We ran r2SCAN on an O atom (bonded to 1 In and 2 Ga at 1.80 to 2.15 Å) in glassy InGaZnO₄ (non-defective cell, melt-quench realization 6) (remark: such values missed their lab check; a learned potential made the glass) and found that its nuclear quadrupole coupling constant C_Q of ¹⁷O is 4.33 MHz and its EFG asymmetry parameter η is 0.56.